Calculated properties

Crystal  Case  Functional  Remark  Result
slab model of the monoclinic Hf₀.₅Zr₀.₅O₂ (111) surface (P21/c, free-standing, 2 cation layers)  layer-by-layer Hf/Zr alternation, 4 O per surface exchanged for F (2 F per O) in a 49 Å² cell  r2SCAN+rVV10  not checked against measurements; it may have no barrier to the lower form; only metastable  mean cation q_Bader (cation layer 1 from the higher-E_vac face) 2.74 e; mean cation q_Bader (cation layer 2 from the higher-E_vac face) 2.74 e
slab model of the monoclinic HfO₂ (001) surface (P21/c, free-standing, 2 cation layers)  in-plane lattice constants optimized, areas taken before relaxation, unpassivated  r2SCAN+rVV10  not checked against measurements; the film left that phase as it relaxed, and what it became depends on the search  average cation Bader charge in cation layer 1 from the surface (averaged over both surfaces) 2.58 e
slab model of the monoclinic ZrO₂ (100) surface (P21/c, free-standing, 2 cation layers)  clean slab  r2SCAN+rVV10  not checked against measurements  average cation Bader charge in cation layer 1 from the surface (averaged over both surfaces) 2.57 e